r²SCAN gives a (001) slab of Be1 Li2 Pd2 (I4/mmm, tetragonal) an adsorption energy of H by r2SCAN of -0.54 eV, an adsorption energy of CO by r2SCAN of -0.65 eV and an adsorption energy of H less that of CO by r2SCAN of 0.11 eV. GGA-PBEsol gives Nb1 Ni6 Si1 (Pm-3m, cubic) a net moment of 0.00 μB per atom. r²SCAN gives Ba1 O6 Ta2 (Fm-3m, cubic) a shear modulus of 127 GPa and a Young's modulus of 319 GPa. r²SCAN gives a (111) slab of Al3 B6 Ni20 (Fm-3m, cubic) (spin polarisation off) a work function of 4.79 eV. r2SCAN+rVV10 gives LiTa2S4 (P-3m1) (no spin) a volume of 17.2 Å³ per atom. HSE gives LiCuSiS3 (Cc) a computed least direct gap of 3.28 eV. r²SCAN gives Mn2 Ni1 Sn1 (F-43m, cubic) a volume of 14.8 Å³ per atom. r²SCAN predicts that the (100) surface of KSc2NbS4 (P2/c) has a surface energy of 0.41 J/m². r²SCAN predicts that a (112) slab of L10 PdZn has a surface energy of 1.56 J/m². r²SCAN gives Cu7 Se4 (I41/amd, tetragonal) a shear modulus of 22 GPa and a Young's modulus of 60 GPa. r²SCAN predicts that the copper interstitial (Cu(i)) in Cr4 Gd4 O20 Si1 (I41/amd, tetragonal) (remark: may include the filling of a band) has a binding energy of one added Cu atom of -0.02 eV. r2SCAN+rVV10 gives C3 Sc3 Y1 (P2221, orthorhombic) an energy of formation of -0.57 eV per atom. GGA-PBEsol predicts that TiAl2 (C2/m) has a net moment of 0.00 μB per atom. r2SCAN+rVV10 gives As4 Cs2 Sb2 Te1 (P-1, triclinic) a net moment of 0.00 μB per atom. r²SCAN predicts that a (110) slab of Au2 In5 K3 (Ibam, orthorhombic) has a surface energy of 0.34 J/m². r²SCAN predicts that the (110) surface of K3ScF6 (Ia-3) has a surface energy of 0.38 J/m². r²SCAN gives Ni2 Rh1 Sb2 Te2 (P-3m1, trigonal) a volume of 21.3 Å³ per atom. r2SCAN+rVV10 gives Ag3 Pr1 Se3 (P-31m, trigonal) a density of 6.86 g/cm³ and an energy above competing phases of 40 meV/atom. RPBE gives a (213) slab of Ge2 Na1 Ni2 (I-42m, tetragonal) an adsorption energy of H by RPBE of -0.55 eV, an adsorption energy of OH by RPBE of -0.86 eV and an adsorption energy of H less that of OH by RPBE of 0.31 eV. r²SCAN gives Ge1 O6 Pa2 (C2/c, monoclinic) a computed least direct gap of 2.20 eV. r²SCAN predicts that Cr1 Fe2 Pt4 (P4/mmm, tetragonal) (remark: the magnetic order is undecided) has a largest atomic moment of 3.35 μB, a magnetisation of 0.00 T, a size of the spin polarisation at Fermi level of 0.00 % and a lead of parallel spins over the best other order of -119 meV per magnetic atom. r2SCAN+U gives Cr7 Ga5 O17 (Cmcm, orthorhombic) a net moment of 0.00 μB per atom. derived from HSE06, and from the study of doping limits (r2SCAN+rVV10, against HSE06's band edges) gives NaMg2GaTe4 (C2/m) a span between the two doping limits of 0.18 eV. r²SCAN gives a (010) slab of Cu1 Rb1 S4 (C2/c, monoclinic) a surface energy of 0.06 J/m².